First-principles data

Calculations on Ir$_{5}$Pt [Cmmm] with r2SCAN yield a calculated band gap E$_{g}$ of 0.00 eV.
Calculations on a (11-20)-oriented CsHSe surface [R3m] (11.2 Å thin film) with HLE17 yield a calculated band gap E$_{g}$ of 3.74 eV.
Calculations on Ni$_{5}$AlIn$_{2}$ [Cmmm] with SCAN+rVV10 yield a calculated band gap E$_{g}$ of 0.00 eV.
With r2SCAN, we obtain for a (010)-oriented Nb$_{3}$CN$_{2}$ surface [P2$_{1}$] (15.6 Å thin film) a calculated band gap E$_{g}$ of 0.00 eV.
With HSEsol, we obtain for a film, in (100) orientation, of LaPtAuAl$_{2}$ (roughly 9 angstroms thick, using the ordered phase's crystallographic axes, outermost aluminum atoms replaced by magnesium) a calculated band gap E$_{g}$ of 0.00 eV.
Calculations on In$_{4}$BiSb$_{3}$O$_{8}$ [R-3m] with HSE06 yield a calculated band gap E$_{g}$ of 0.00 eV.
With HSEsol, we obtain for Ga$_{2}$Al$_{2}$PSbAs$_{2}$ [Pm] a calculated band gap E$_{g}$ of 1.13 eV.
Calculations on a (100)-oriented MnFe$_{2}$Ni surface [I4/mmm] (5.2 Å thin film) with PBEsol+DMFT yield a calculated band gap E$_{g}$ of 0.00 eV.
Calculations on a (010)-oriented Ba$_{2}$AuSe surface [Pmmn] (13.1 Å thin film) with HSE06 yield a calculated band gap E$_{g}$ of 0.00 eV.
With r2SCAN, we obtain for a (100)-oriented LaZn$_{2}$GaGe surface [Imm2] (8.5 Å thin film) a calculated band gap E$_{g}$ of 0.00 eV.
With PBEsol, we obtain for Ti$_{7}$Co$_{6}$ [R-3m] a calculated band gap E$_{g}$ of 0.00 eV.
With HSE06, we obtain for a (11-20)-oriented Sc$_{4}$SnC$_{2}$Se surface [P-6m2] (5.1 Å thin film) a calculated band gap E$_{g}$ of 0.57 eV.